Computed values

Calculations on aqueous [FeCl(OH)(H2O)4] (octahedral, quintet) with B3LYP-D4/C-PCM with no outer waters yield a max. harmonic vib. freq. of 3832 1/cm. With B3LYP-D4/C-PCM with no outer waters, we obtain for Cu(C₆H₄NO₂)(H₂O)₄⁺ (aq) (octahedral, doublet, ligand bound by 1 carboxyl O and 1 ring N; ligand, in any protonation state: picolinate) a max. harmonic vib. freq. of 3844 1/cm. With B3LYP-D4/C-PCM with no outer waters, we obtain for aqueous [YF2(H2O)6]⁺ (dodecahedral, singlet) a max. harmonic vib. freq. of 3845 1/cm. Calculations on [SiO₂F(OH)]²⁻(aq) (tetrahedral coordination, spin singlet) with B3LYP-D4/C-PCM with no outer waters yield a max. harmonic vib. freq. of 3814 1/cm. With B3LYP-D4/C-PCM with no outer waters, we obtain for [ReO₄]⁻ in aqueous solution (tetrahedral coordination, spin singlet) a max. harmonic vib. freq. of 987 1/cm. With B3LYP-D4/C-PCM with no outer waters, we obtain for aqueous [Hf(C2H4NO2)(OH)5]²⁻ (pentagonal bipyramidal, singlet, ligand bound by 1 amine N and 1 carboxyl O; ligand, in any protonation state: glycinate) a max. harmonic vib. freq. of 3838 1/cm. With B3LYP-D4/C-PCM with no outer waters, we obtain for Co(C₅H₇O₂)(H₂O)₄⁺ (aq) (octahedral, quartet, ligand bound by 2 carbonyl O; ligand, in any protonation state: acetylacetonate) a max. harmonic vib. freq. of 3831 1/cm. With B3LYP-D4/C-PCM with no outer waters, we obtain for the aqueous species C₆H₅NO₂ (singlet, protonated at ring N; ligand, in any protonation state: picolinate) a max. harmonic vib. freq. of 3461 1/cm. With B3LYP-D4/C-PCM with no outer waters, we obtain for Al(H₃SiO₄)₂(H₂O)₄⁺ (aq) (octahedral, singlet, ligand bound by 2 O, protonated at O ×6; ligand, in any protonation state: silicate) a max. harmonic vib. freq. of 3813 1/cm. With B3LYP-D4/C-PCM with no outer waters, we obtain for aqueous [Sb(H2PO4)(OH)2(H2O)2] (roughly square pyramidal, singlet, ligand bound by 1 phosphoryl O, protonated at phosphoryl O ×2; ligand, in any protonation state: phosphate) a max. harmonic vib. freq. of 3837 1/cm. With B3LYP-D4/C-PCM with no outer waters, we obtain for aqueous [CoF5(OH)]³⁻ (octahedral, quintet) (remark: a species may have a lower form) a max. harmonic vib. freq. of 3790 1/cm. Calculations on aqueous [Cr(CH3N5)(OH)(H2O)4]²⁺ (octahedral, quartet, ligand bound by 1 ring N, protonated at ring N; ligand, in any protonation state: 5-aminotetrazolate) with B3LYP-D4/C-PCM with no outer waters yield a max. harmonic vib. freq. of 3800 1/cm. Calculations on aqueous [Pt(NH3)2(OH)(H2O)]⁺ (square planar, singlet) with B3LYP-D4/C-PCM with no outer waters yield a max. harmonic vib. freq. of 3779 1/cm. Calculations on [SnCl₂(OH)₃(H₂O)]⁻ in aqueous solution (six-coordinate octahedral, total spin 0) with B3LYP-D4/C-PCM with no outer waters yield a max. harmonic vib. freq. of 3812 1/cm. Calculations on [FeF₅(H₂O)]²⁻(aq) (spin-5/2 octahedral complex) with B3LYP-D4/C-PCM with no outer waters yield a max. harmonic vib. freq. of 3827 1/cm. With B3LYP-D4/C-PCM with no outer waters, we obtain for [Ru(C₇H₆N₂)(OH)(H₂O)₄]²⁺ in aqueous solution (octahedral, doublet, ligand bound by 1 ring N, protonated at ring N; ligand, in any protonation state: benzimidazole) a max. harmonic vib. freq. of 3809 1/cm. Calculations on [B(H₃SiO₄)(OH)₂]⁰(aq) (trigonal planar, singlet, ligand bound by 1 O, protonated at O ×3; ligand, in any protonation state: silicate) with B3LYP-D4/C-PCM with no outer waters yield a max. harmonic vib. freq. of 3814 1/cm. Calculations on [Cu(C₃H₄N₂)(H₂O)₄]²⁺ in aqueous solution (square pyramidal, doublet, ligand bound by 1 ring N, protonated at ring N; ligand, in any protonation state: imidazole) with B3LYP-D4/C-PCM with no outer waters yield a max. harmonic vib. freq. of 3833 1/cm. With B3LYP-D4/C-PCM with no outer waters, we obtain for [Ga(C₂O₄)(OH)(H₂O)₃]⁰(aq) (octahedral, singlet, ligand bound by 2 carboxyl O; ligand, in any protonation state: oxalate) a max. harmonic vib. freq. of 3818 1/cm. Calculations on [SnF₆]²⁻(aq) (six-coordinate octahedral, total spin 0) with B3LYP-D4/C-PCM with no outer waters yield a max. harmonic vib. freq. of 528 1/cm. Calculations on Cu(C₆H₁₅NO₃)(H₂O)⁺ (aq) (roughly tetrahedral, singlet, ligand bound by 2 alcohol OH and 1 amine N, protonated at alcohol O and coordinated alcohol O ×2; ligand, in any protonation state: triethanolamine) with B3LYP-D4/C-PCM with no outer waters yield a max. harmonic vib. freq. of 3802 1/cm. Calculations on [CoCl₆]3- in aqueous media (six-coordinate octahedral, total spin 0) with B3LYP-D4/C-PCM with no outer waters (remark: a closed shell was kept, though an open one is lower) yield a max. harmonic vib. freq. of 285 1/cm. Calculations on [Cu(C₂O₄)₂(H₂O)]²⁻(aq) (square pyramidal, doublet, ligand bound by 4 carboxyl O; ligand, in any protonation state: oxalate) with B3LYP-D4/C-PCM with no outer waters yield a max. harmonic vib. freq. of 3839 1/cm. With B3LYP-D4/C-PCM with no outer waters, we obtain for [PbF₂(H₂O)]⁰(aq) (distorted trigonal pyramidal, singlet) a max. harmonic vib. freq. of 3819 1/cm. Calculations on aqueous [YF6]³⁻ (octahedral, singlet) with B3LYP-D4/C-PCM with no outer waters yield a max. harmonic vib. freq. of 412 1/cm. Calculations on [Ru(C₄H₃O₆)(H₂O)₃]⁰(aq) (octahedral, doublet, ligand bound by 1 alcohol O and 2 carboxyl O, protonated at alcohol O; ligand, in any protonation state: L-tartrate) with B3LYP-D4/C-PCM with no outer waters yield a max. harmonic vib. freq. of 3802 1/cm. Calculations on [Cd(C₃H₂O₄)(H₂O)₆]⁰(aq) (distorted capped trigonal prismatic, singlet, ligand bound by 1 carboxyl O; ligand, in any protonation state: malonate) with B3LYP-D4/C-PCM with no outer waters yield a max. harmonic vib. freq. of 3838 1/cm. Calculations on [Pb(C₃H₄N₂)(H₂O)₃]²⁺ in aqueous solution (distorted seesaw, singlet, ligand bound by 1 ring N, protonated at ring N; ligand, in any protonation state: imidazole) with B3LYP-D4/C-PCM with no outer waters yield a max. harmonic vib. freq. of 3827 1/cm. With B3LYP-D4/C-PCM with no outer waters, we obtain for [Ni(CH₂N₅)(OH)(H₂O)₄]⁰(aq) (octahedral, triplet, ligand bound by 1 ring N; ligand, in any protonation state: 5-aminotetrazolate) a max. harmonic vib. freq. of 3826 1/cm. With B3LYP-D4/C-PCM with no outer waters, we obtain for [RuF₄(OH)₂]²⁻(aq) (triplet state, octahedral geometry) a max. harmonic vib. freq. of 3745 1/cm. Calculations on aqueous [Bi(C2H8N2)(H2O)5]³⁺ (distorted pentagonal bipyramidal, singlet, ligand bound by 2 amine N; ligand, in any protonation state: ethylenediamine) with B3LYP-D4/C-PCM with no outer waters yield a max. harmonic vib. freq. of 3828 1/cm. With B3LYP-D4/C-PCM with no outer waters, we obtain for Cd(C₂H₄NO₂)(H₂O)₄⁺ (aq) (octahedral, singlet, ligand bound by 1 amine N and 1 carboxyl O; ligand, in any protonation state: glycinate) a max. harmonic vib. freq. of 3830 1/cm.